First-principles data

reaction Ru(chd)(CO)3* → Ru(cyclo[CH2CHCHCHCHCH])(CO)3* + H* on Ru(0001) precovered with 7.5 CO per nm², 1.59 nm² cell, chd: 1,3-cyclohexadiene
functional: RPBE//rev-vdW-DF2
remark: the barrier may be too high, as the path starts above the reactants' lowest state; the reactant is unbound in this method, so this means little
transition-state energy relative to the adsorbed reactant: 2.04 eV

C2H2* → 2 CH* on Mo(110)
functional: rev-vdW-DF2
remark: this method missed its lab check
transition-state energy relative to the adsorbed reactant: 1.07 eV
transition-state energy relative to the gas-phase reactant: -3.06 eV

ZnCl(a) → Zn(a) + Cl(a) dissociation step on the Rh(111) facet
functional: rev-vdW-DF2
remark: this method missed its lab check
transition-state energy relative to the adsorbed reactant: 0.18 eV